Fe<sub>5</sub>Co<sub>4</sub>Ge (No. 166) by r2SCAN -> largest atomic moment 2.98 μB, magnetisation 2.04 T, size of the spin polarisation at Fermi level 41 %, lead of parallel spins over the best other order 51 meV per magnetic atom
HfMnAs (Pnma) by r2SCAN -> largest atomic moment 2.92 μB, magnetisation 0.00 T, size of the spin polarisation at Fermi level 0.00 %, lead of parallel spins over the best other order -15 meV per magnetic atom
VFeB (No. 62) by r2SCAN -> largest atomic moment 1.88 μB, magnetisation 0.76 T, size of the spin polarisation at Fermi level 3 %, lead of parallel spins over the best other order 26 meV per magnetic atom
Mn<sub>7</sub>InN<sub>2</sub> (No. 123) by r2SCAN+rVV10 (remark: the magnetic order is undecided) -> largest atomic moment 4.00 μB, magnetisation 0.23 T, size of the spin polarisation at Fermi level 23 %, lead of parallel spins over the best other order -83 meV per magnetic atom
FeSc<sub>3</sub>O<sub>6</sub> (No. 148) by r2SCAN (remark: the magnetic order is undecided) -> largest atomic moment 3.96 μB, magnetisation 0.00 T, lead of parallel spins over the best other order -6 meV per magnetic atom
MnAl2 (I4/mmm) by PBEsol -> largest atomic moment 1.15 μB, magnetisation 0.00 T, size of the spin polarisation at Fermi level 0.00 %, lead of parallel spins over the best other order -10 meV per magnetic atom
Mg<sub>8</sub>Hg<sub>3</sub>PdS<sub>12</sub> (No. 1) by r2SCAN -> largest atomic moment 0.92 μB, magnetisation 0.00 T, lead of parallel spins over the best other order -10 meV per magnetic atom
layered perovskite Sr<sub>2</sub>RuO<sub>4</sub> (No. 139) by r2SCAN (remark: the magnetic order is undecided) -> largest atomic moment 1.09 μB, magnetisation 0.24 T, size of the spin polarisation at Fermi level 99 %, lead of parallel spins over the best other order 2 meV per magnetic atom
Sr<sub>16</sub>V<sub>7</sub>SiO<sub>32</sub> (No. 2) by r2SCAN+U -> largest atomic moment 0.78 μB, magnetisation 0.00 T, lead of parallel spins over the best other order -9 meV per magnetic atom
Co2TiSi (Fm-3m) by r2SCAN -> largest atomic moment 1.17 μB, magnetisation 0.50 T, size of the spin polarisation at Fermi level 100 %, lead of parallel spins over the best other order 145 meV per magnetic atom; vs observed: saturation moment per atom = 0.49 μB (L2_1)
FeNbTe<sub>3</sub> (No. 11) by r2SCAN+rVV10 -> largest atomic moment 2.85 μB, magnetisation 0.00 T, size of the spin polarisation at Fermi level 0.00 %, lead of parallel spins over the best other order -80 meV per magnetic atom
Fe<sub>2</sub>Co<sub>2</sub>Al (No. 139) by r2SCAN -> largest atomic moment 2.92 μB, magnetisation 1.64 T, size of the spin polarisation at Fermi level 4 %, lead of parallel spins over the best other order 6 meV per magnetic atom